{"formula": "MgAs2O6", "sg": "P-31m", "case": "-2.4% [11-20] uniaxial strain, lateral dimensions fixed", "xc": "r2SCAN", "remark": "without LO-TO splitting", "maximum zone-center phonon frequency (no LO-TO splitting) [cm^-1]": 773}
{"formula": "Ba2MgZnAl", "sg": "Cm", "xc": "SOGGA", "atomic volume [Å³/atom]": 30.1}
{"formula": "K2TeO4", "sg": "I4/mmm", "xc": "PBEsol", "elastic stiffness constant C33 [GPa]": 102.2, "elastic stiffness constant C44 [GPa]": 19.89, "Poisson's ratio (Hill)": 0.253, "longitudinal sound speed in the polycrystalline material [km/s]": 5.425, "v_t (polycrystal) [km/s]": 3.120, "Debye temperature from elastic wave velocities [K]": 417.7}
{"formula": "cubic CaSiO3 perovskite", "xc": "LDA", "calculated direct band gap [eV]": 5.304}
{"formula": "Li2YLuS4", "sg": "I-4m2", "xc": "SCAN", "calculated electronic band gap [eV]": 2.38}
{"formula": "SiSn", "sg": "P-6m2", "xc": "B3PW91", "calculated electronic band gap [eV]": 1.05}
{"formula": "Ti2Pt2GeSi", "sg": "R3m", "xc": "SevenNet-l3i5 (machine-learned potential)", "atomic volume [Å³/atom]": 17.5}
{"formula": "NbRh", "sg": "P4/mmm", "xc": "LDA", "formation energy per atom [eV/atom]": -0.44}